Computed values

Sr-Pt-Zn-In compound Sr₂Pt₄Zn₃In (P-4m2), neutral point defect Sr(Pt) (site 1 of 3), cell size N_atoms = 30 / r²SCAN / D(E) averaged from about 0.4 eV below to about 0.4 eV above EF 0.390 states/eV per atom
CaPt5Sb (P-1), In substituting for Sb, 1 in 6 / GGA-PBEsol (remark: doubtful: the cells may differ in a second way, such as a distortion that only some of them made, so their differences needn't come from the stated change) / D(E) averaged from about 0.4 eV below to about 0.4 eV above EF 0.634 states/eV per atom
Cu6NbWTe8 (P-4m2), neutral Nb-on-Te antisite (next to 3 Cu and 1 Nb), 32-atom cell / SG4 / D(E) averaged from about 0.4 eV below to about 0.4 eV above EF 0.447 states/eV per atom
hafnium titanium antimonide Hf₃Ti₂Sb₃ (P6₃/mcm), neutral point defect Sb(Ti), cell size N_atoms = 32 / OFR2 / D(E) averaged from about 0.4 eV below to about 0.4 eV above EF 0.781 states/eV per atom
zirconium arsenide Zr₄As₃ (I-43d), neutral point defect V(Zr), cell size N_atoms = 28 / LAK / D(E) averaged from about 0.4 eV below to about 0.4 eV above EF 0.520 states/eV per atom
Ca-Al-Sn compound Ca₄AlSn₃ (C2/c) / GGA-PBEsol / D(E) averaged from about 0.4 eV below to about 0.4 eV above EF 0.288 states/eV per atom
barium silver copper antimonide BaAgCuSb₂ (P4/nmm), neutral point defect V(Sb) (4-fold site), cell size N_atoms = 30 / HISS / D(E) averaged from about 0.4 eV below to about 0.4 eV above EF 0.254 states/eV per atom
Sr2RhZn (R3m), neutral Sr vacancy (site 2 of 2), 28-atom cell / r²SCAN / D(E) averaged from about 0.4 eV below to about 0.4 eV above EF 0.563 states/eV per atom
Nb-W-Mo compound Nb₄WMo₃ (P4/mmm) / GGA-PBEsol / D(E) averaged from about 0.4 eV below to about 0.4 eV above EF 0.686 states/eV per atom
iron silicide Fe₃Si (Fm-3m), point defect Ta(Fe) (next to 4 Fe and 4 Si), substitution level 1/24 / r²SCAN / D(E) averaged from about 0.4 eV below to about 0.4 eV above EF 0.693 states/eV per atom / spin polarisation near the Fermi level -41.47 % / net μ_spin per cell 50.2 Bohr magnetons / highest spin moment of any atom 2.756 Bohr magnetons
zirconium molybdenum nitride ZrMoN₂ (R-3), neutral point defect V(Zr) (site 2 of 2), cell size N_atoms = 48 / LDA / D(E) averaged from about 0.4 eV below to about 0.4 eV above EF 0.354 states/eV per atom
lanthanum palladium gallium silicide La₂Pd₄Ga₃Si (C222), point defect Zn(Ga) (4-fold site), substitution level 1/9 / r2SCAN+D3(BJ) / D(E) averaged from about 0.4 eV below to about 0.4 eV above EF 0.548 states/eV per atom